When BaCrO2 in P4/mmm (-3% equibiaxial strain in (001), other strain components zero) is calculated with GGA-PBE, the magnetic moment per atom is 0.00 μB per atom.
We ran SevenNet-l3i5 (machine-learned potential) on AlGaO3 in R3c and found that its heat of formation is -2.41 eV atom⁻¹.
When PbSiGe2 in Pmm2 is calculated with GGA-PBE, the atomic volume is 27.5 Å^3/atom.
We ran GGA-PBE on Ni21Ga2B6 in Fm-3m and found that its cell parameter a is 10.46 Å.
We ran GGA-PBE on CO2 (carbon dioxide) in Fm-3m (remark: doubtful: it includes the strain energy of another functional's geometry) and found that its energy per atom referenced to the P6222 structure is 2902 meV per atom.
We ran rSCAN on Ni6BSi2 in P-62m ((0001)-plane biaxial strain: +0.5%) and found that its mean density of states in a window of roughly ±0.2 eV centred on EF is 0.441 states/eV per atom.
We ran LAK on Sc2InB2N5 in R-3m and found that its theoretical bandgap energy is 0.87 eV.
We ran r²SCAN on ordered CuIn0.5Ga0.5O2 in P2/m and found that its heat of formation is -1.41 eV atom⁻¹.
When ordered Ge0.25Si0.75C in Cm (+2% equibiaxial strain in (001), other strain components zero) is calculated with GFN1-xTB (tight binding), the mean density of states in a window of roughly ±0.2 eV centred on EF is 0.174 states/eV per atom, the elastic strain energy is 10.04 meV per atom and the avg. in-plane stress (+ = tension) is 6.543 GPa.
We ran r²SCAN on TaAs in I41md and found that its atomic volume is 17.4 Å^3/atom.
When Hf3BC2 in I4/mmm is calculated with rSCAN, the mean density of states in a window of roughly ±0.2 eV centred on EF is 0.256 states/eV per atom.
We ran PBE+U on AgFe11O17 in Cm and found that its heat of formation is -1.58 eV atom⁻¹.